Computed values

amorphous oxide with a metal composition of In:Ga:Zn = 2:2:1, O atom (bonded to 3 In and 1 Ga; 3.75 Å from the defect) at interstitial H (charge +1; as a hydroxyl; nearest metals Ga at 2.4 Å, Zn at 2.6 Å, In at 2.7 Å, Ga at 2.8 Å and In at 2.9 Å)
functional: r²SCAN
remark: not checked against measurements; a learned potential made the glass; without the cell's charged background, about 0.2 eV higher per unit of positive charge; with the core hole its sign may differ
O 1s XPS binding energy shift (initial-state approximation) referenced to the mean of all O sites in the defect-free film: 0.14 eV
O 1s binding energy shift without final-state effects, relative to the same atom in the absence of the defect: 0.13 eV

HF on bare TiN(111) (Ti termination), coverage 1.08 per nm², reacted: split into F (on Ti) and H (on Ti), 1 F-H bond opened
functional: vdW-DF2
remark: the same calculation in r2SCAN+rVV10 missed its lab check; other products may be lower
reactive adsorption energy relative to the gas-phase molecule (negative = exothermic): -4.22 eV

amorphous Si₃N₄ with 4.3×10¹⁴ cm⁻² NH₂ and 4.3×10¹⁴ cm⁻² NH, reaction N-[C4H8O]* + Hf(OtBu)4 → N-Hf(OtBu)3* + [C4H8O]OtBu* (Hf(OtBu)4 = tetrakis(tert-butoxo)hafnium) at a full inhibitor layer of butanal (bound by butanal → C4H8O*; 0.9 per nm²), 1.16 nm² periodic slab model
functional: optB88-vdW//r2SCAN+rVV10
remark: not checked against measurements; a higher saddle may lie on the way; an unconfirmed saddle; crowded by its periodic images; its edge-sharing tetrahedra may be unusually reactive; one patch of a glass that a learned potential made; the slab has a lower form
E_TS − E_IS, with the adsorbed state as initial state (IS): 2.54 eV

amorphous In-Ga-Zn oxide (In:Ga:Zn = 1:3:2), O atom (bonded to 1 In, 1 Ga and 1 Zn; 2.56 Å from the defect) at an O vacancy holding one H (charge -1; as H on metal; the missing O was bonded to 1 In and 3 Ga; nearest metals Ga at 1.8 Å, Ga at 2.2 Å, In at 2.2 Å, Ga at 2.4 Å and Ga at 3.0 Å)
functional: LAK on r2SCAN geometries
remark: such values missed their lab check; a learned potential made the glass; metals trap two of the electrons, and in HSE06 such forms are almost never as stable as charge +1; includes a lasting rearrangement of the glass
electric quadrupole coupling constant C_Q of the O-17 nucleus: 3.64 MHz

surface reaction C4(star, ad) → CCC(ad) + C(ad) on the Si-terminated CoSi₂(111) slab, star-C4: three bare carbon atoms around a fourth
functional: harmonic transition-state theory on r2SCAN+rVV10//rev-vdW-DF2
remark: the same calculation in rev-vdW-DF2 missed its lab check on barriers; the surface itself rearranges; a lower minimum than the products' lies just after the saddle
log10 of the reverse rate constant in s⁻¹ at 300 °C, per site at unit coverages: 3.3

SiH3(NMe2) adsorbed on bare Al(111), coverage 0.91 per nm², intact
functional: r2SCAN+rVV10
Φ(with adsorbate) − Φ(without adsorbate): -1.01 eV

ferroelectric o-phase (Pca21) Hf₀.₅Zr₀.₅O₂ (001) layer between two grounded Pd (111) contacts, idealized single-domain stack with sharp interfaces, ordered alloy film of 8 cation planes, its in-plane lattice imposed on cubic close-packed Pd, polarization taken as the change from cubic fluorite
functional: r2SCAN+rVV10
remark: the same calculation in HSE06 missed its lab check; the electrode is strained by up to 5.4%
n-type Schottky barrier with polarisation pointing away from the interface: 2.47 eV
electron SBH at the interface on the head side of the polarization vector: 2.80 eV
hole SBH at the interface on the tail side of the polarization vector: 2.14 eV
hole barrier Φ_h at the interface with positive bound polarization charge: 1.81 eV

splitting of surface-bound HCHO into surface-bound CH₂ and one oxygen adatom on the (001) face of beta-Mo₂N terminated by molybdenum and nitrogen
functional: harmonic transition-state theory on RPBE//rev-vdW-DF2
log10 of the forward rate coefficient in s⁻¹ at 200 °C: 3.4
log10 of the forward rate coefficient in s⁻¹ at 300 °C: 5.1
log10 of the forward rate coefficient in s⁻¹ at 400 °C: 6.4
log10 of the reverse rate constant in s⁻¹ at 300 °C, per site at unit coverages: -0.1
log10 of the probability of reaction per surface impingement from the gas at 300 °C: -0.7

SiH₃N(C(CH₃)(NCH(CH₃)₂))(CH(CH₃)₂) adsorbate on NiSi₂(111) with silicon termination
functional: detailed balance with unit sticking on optB88-vdW//rev-vdW-DF2
remark: the same calculation in rev-vdW-DF2 missed its lab check on binding energies
log₁₀ of the desorption rate coefficient in s⁻¹ at 200 °C: 9.8
log₁₀ of the desorption rate coefficient in s⁻¹ at 300 °C: 11.2
log₁₀ of the desorption rate coefficient in s⁻¹ at 400 °C: 12.2

low quartz (silicon(IV) oxide), interstitial H, total magnetic moment 1 μB for q = 0 and 0 μB for q = -1
functional: DD-r2SCAN
remark: one charge is never the lowest (negative U); such values missed their lab check
lattice relaxation energy in charge state 0, starting from the relaxed structure of charge state -1: 2.90 eV
Huang–Rhys factor in charge state 0, starting from the geometry of charge state -1: 80
effective phonon frequency ħΩ for charge state 0 in the 0/-1 configuration coordinate diagram: 33 meV
lattice relaxation energy in charge state -1, starting from the relaxed structure of charge state 0: 2.75 eV
Huang–Rhys factor in charge state -1, starting from the geometry of charge state 0: 43
effective phonon frequency ħΩ for charge state -1 in the 0/-1 configuration coordinate diagram: 60 meV

gaseous SiClBr2I, name: dibromochloroiodosilane
functional: ωB97X-D3(BJ)
zero-point energy correction: 0.155 eV
lowest vibrational frequency in the harmonic approximation: 86 cm⁻¹
highest harmonic frequency: 601 cm⁻¹

the gas-phase reaction TaF5(AsH3) → TaF5 + AsH3
functional: a collision-limit estimate on r2SCAN-D4//PBE0-D3(BJ)
remark: not checked against measurements; at the collision or kT/h limit
log₁₀ of the upper-bound high-pressure-limit rate coefficient in s⁻¹ at 200 °C: 13.0

Si(100)-(2×1), with one F on each dimer atom, etch step F2(g) → F (on a further Si) + F (on its neighbour Si and the site's own Si), with the surface's Si-Si (the named bond) parted (the first reaction of F2 near the Si-Si back bond of (*Si)2(*SiF)SiF), 1.18 nm² cell
functional: r2SCAN+rVV10
remark: not checked against measurements
reactant adsorption energy before reaction (negative means binding): -0.23 eV
reaction energy relative to the separated reactants: -5.90 eV

adsorbed ZrCl₄ on hydroxylated bixbyite-type Y₂O₃(111), 3.1 bridging OH/nm², associative (non-dissociative) adsorption at 0.52 nm⁻²
functional: r2SCAN+rVV10
remark: at best metastable, as a reacted form is lower in r2SCAN+rVV10; a bond of the surface opens
deformation energy of the surface: 4.06 eV
adsorbate strain energy (distortion/interaction analysis): 2.54 eV
interaction energy between the distorted adsorbate and distorted surface: -10.16 eV
nonlocal correlation contribution to the adsorption energy (dispersion): -0.53 eV
change in zero-point energy upon adsorption: 0.03 eV
highest normal-mode wavenumber of the adsorbate in the harmonic approximation: 347 cm⁻¹

elemental ruthenium (Ru) (#194), freestanding 0.21-nm-thick (0001)-oriented thin film, 1-atomic-layer slab
functional: PBEsol on rescaled r2SCAN geometries
N(E_F): 1.93 states/(eV atom)

fluorine-terminated m-ZrO₂(1̄11) with a F surface density of 18.0 nm⁻², reaction Zr* + 4 F* + 4 CH3OH(g) → Zr vacancy + Zr(OCH3)4(g) + 4 HF(g) at a top Zr atom (originally bonded to already come out onto the surface, 6.4 Å from its site, and has 6 F), surface: rebuilt, cell area: 1.33 nm²
functional: r2SCAN+rVV10
remark: this method missed its lab check on which materials etch; the surface has many rebuilt forms, and lower ones may exist; the surface is metastable, as it has a lower form
overall reaction energy, normalized per atom removed: 4.46 eV

clean platinum (111) surface, reaction Ru(tmm)(CO)3 → Ru(tmm)(CO)2* + CO* (Ru(tmm)(CO)3 = tricarbonyl(trimethylenemethane)ruthenium) at a full inhibitor layer of trimethoxy(propyl)silane (bound by Si(nPr)(OMe)3 → SiC6H15O3* + ½ H2; 1.8 per nm²), less one molecule per cell,, 1.67 nm² slab cell, gas phase at 10 Pa
functional: transition-state theory on optB88-vdW//r2SCAN+rVV10
remark: not checked against measurements; the product can fall back, so it assumes a further step that takes 1 s; with estimated vibrations
log10(net TOF / s⁻¹) at 150 °C, without competing reactions: -0.5
log10(net TOF / s⁻¹) at 250 °C, without competing reactions: -0.1
log10(net TOF / s⁻¹) at 350 °C, without competing reactions: 0.1

post-reactive complex in the gas-phase reaction of MoOF₄ with HI to give MoOF₃I and HF, S = 0
functional: ωB97X-D3(BJ)
scissile Mo–F bond distance: 2.53 Å
bond order (Mayer) of the Mo–F bond broken on going from reactants to products: 0.19
scissile H–I bond distance: 2.72 Å
bond order (Mayer) of the H–I bond broken on going from reactants to products: 0.05
molybdenum–iodine distance for the bond that the reaction forms: 2.66 Å
Mo–I Mayer BO (bond made in the reaction): 1.09

conversion of Ru(CH₃C(CH₂)CH₃)Cl₃* to RuCl₃* plus CH₃C(CH₂)CH₃* on the RuAl(100) slab terminated by aluminum
functional: rev-vdW-DF2
remark: this method missed its lab check; only an estimate, as no saddle converged
forward activation barrier from the adsorbed reactant: 1.20 eV

amorphous oxide with a metal composition of In:Ga:Zn = 1:3:6, O atom (bonded to 1 Ga and 3 Zn; 3.25 Å from the defect) at interstitial H (charge -1; as H on metal; nearest metals Zn at 1.7 Å, Zn at 1.7 Å, Zn at 2.9 Å, Ga at 3.0 Å and Zn at 3.3 Å)
functional: r²SCAN
remark: not checked against measurements; a learned potential made the glass; usually not the lowest form at this charge; includes a lasting rearrangement of the glass; without the cell's charged background, about 0.2 eV higher per unit of positive charge; with the core hole its sign may differ
O 1s XPS binding energy shift (initial-state approximation) referenced to the mean of all O sites in the defect-free film: 0.42 eV
O 1s binding energy shift without final-state effects, relative to the same atom in the absence of the defect: 0.05 eV

baddeleyite-type hafnium(IV) oxide, interstitial H paired with an O interstitial, charge -1, C1 symmetry, local vibrational mode: the 3rd highest of 3, a bend or wag of H across its bond to O
functional: r²SCAN
remark: may lie within the host's longitudinal optical band
harmonic frequency: 856 cm⁻¹
harmonic wavenumber after ¹⁶O → ¹⁸O isotopic substitution of the defect's oxygen: 851 cm⁻¹

aqueous reaction of water with Si(NHSiH₃)₃-NH₂ (a model cluster for silicon nitride) that breaks the Si–N bond with the help of H₂PO₄⁻, associative pathway, 3 additional explicit waters, etchant concentration 1 mol/L
functional: LC-ωPBE-D3(BJ)/SMD//B3LYP-D4
remark: this method missed its lab check; in ωB97M-V/SMD it lies below a neighboring minimum, so is no barrier from that side
Gibbs free energy of TS2 (Si–N bond cleavage) relative to the separated reactants at 25 °C: 6.9 kJ mol⁻¹

conversion of surface-bound MoF₅ and AlH₂ into surface-bound MoF₄ and AlH₂F on Mo(110)
functional: rev-vdW-DF2
remark: this method puts whole depositions too far uphill
energy change of the surface reaction, each species adsorbed on its own: -1.44 eV

cleavage of the Ge–Ge bond in the Ge cluster model GeH(GeH₃)F-GeH₃ by aqueous HF₂⁻, 1 M etchant, 3 more waters treated explicitly, direct channel with no intermediate adduct, distinct from the lowest-lying path found
functional: LC-ωPBE-D3(BJ)/SMD//B3LYP-D4
remark: this method missed its lab check; rough, as a constrained structure stands in for a saddle; ωB97M-V's barriers for Ge and SiGe are far above those from measured etch rates
Gibbs free energy barrier at 25 °C (largest rise from the reactants or any preceding minimum): 162.1 kJ mol⁻¹